DFT results

Task: estimate the PBEsol result for a (010)-oriented surface of InSb3Se6 (space group P2_1/m) (4.1 Å film).
Answer: VBM depth below vacuum 5.1 eV

Task: estimate the PBEsol result for a (11-20)-oriented surface of GeSi8C (space group R3m) (3.7 Å film).
Answer: VBM depth below vacuum 5.2 eV

Task: estimate the HSE06 result for a (10-10)-oriented surface of InBiSe2 (indium bismuth selenide) (space group R-3m) (11.0 Å film).
Answer: VBM depth below vacuum 4.5 eV

Task: estimate the r2SCAN result for a (100)-oriented surface of ordered Cs0.6Rb0.4I (space group C2/m) (22.9 Å film).
Answer: VBM depth below vacuum 5.0 eV

Q: What does HSE06 give for the (010) surface of KNO2 (space group P21/c) (14.3 Å film)?
A: The VBM depth below vacuum is 6.2 eV.

Task: estimate the HISS result for a (11-20)-oriented surface of SnSi8C (space group R3m) (7.5 Å film).
Answer: VBM depth below vacuum 5.4 eV

Task: estimate the PBEsol result for a (010)-oriented surface of FrRbCu2Te2 (francium rubidium copper telluride) (space group Cm) (6.5 Å film).
Answer: VBM depth below vacuum 3.8 eV

Q: What does HSE06 give for a (110)-oriented surface of KAs2 (potassium arsenide) (space group C2/m) (13.7 Å film)?
A: The VBM depth below vacuum is 4.1 eV.